DFT results

According to r2SCAN+rVV10, polar orthorhombic (Pca21) ZrO2 with Ba on 3.12% of the cation sites and compensating vacancies on 1.56% of the O sites (clamped to the polar phase's (001) plane at +1% biaxial strain, in its own lowest orientation, one quasi-random Zr31BaO63 cell) (remark: not checked against measurements) has a shortest edge of the pseudocubic cell of 5.043 Å, a middle edge of the pseudocubic cell of 5.113 Å and a longest edge of the pseudocubic cell of 5.344 Å.